hybrid DFT (HSE06) predicts that AgZn2AlSe4 (I-42m, #121) has a computed smallest valence-to-conduction band separation at the same k-point of 2.16 eV, a calculated density of 5.04 g cm⁻³ and a formation energy with respect to competing phases of 9 meV/atom. r²SCAN+rVV10 gives Si3As4O12 (C2) a ΔEf of -2.1 eV/atom. DFT (r2SCAN) gives LiScGe (P-62m) a T_vis (daylight, 10 nm thick film) of 20 %, a LSPR quality factor −ε′/ε″ (λ = 633 nm) of 0.00, a reflectivity at 633 nm of 53 %, a reflectance contrast between polarisations at 633 nm of 2 points, a mean imaginary relative permittivity ε″ due to interband transitions in the 800–2500 nm range of 15.3 and a ⟨σ_abs⟩/V over the 700–1350 nm band for a small sphere in H₂O of 3.3 μm² per μm³. r²SCAN with the coupling to phonons predicts that Nb6InSi (Pmna) has a linear specific heat coefficient at the r2SCAN level of 54.22 mJ/(mol K²). PBE0 gives La2MgO4 (Cmce, #64) a computed band gap of 5.6 eV. hybrid DFT (HSE06) gives K3Li4Lu7SnO16 (R3m) an ε∞ of 3.19, a lowest zone-center optical phonon frequency of -28 cm⁻¹ and a highest Γ-point phonon frequency including LO–TO splitting of 730 cm⁻¹. r²SCANh gives NdGeTaO6 (P312, #149) (remark: 4f moments left out) a magnetic moment of 0.0 μB per atom. r²SCAN+rVV10 predicts that Be2SiAs2Te (I-4m2, #119) has a modulus of rigidity (G) of 56 GPa and an E-modulus of 136 GPa.